{"compound": "VN", "space_group": "P63mc", "method": "r2SCAN meta-GGA", "N(E) within ~0.2 eV of EF [states/eV per atom]": 0.442}
{"compound": "GeSi5C6", "space_group": "P31m", "system": "biaxially strained by +1% in the (10-10) plane, cell otherwise fixed", "method": "GFN1-xTB (tight binding)", "hole effective mass mh* harmonically averaged over directions [m_0]": 0.980, "E_strain [meV per atom]": 3.458, "mean in-plane stress σ∥ (positive = tensile) [GPa]": 4.749}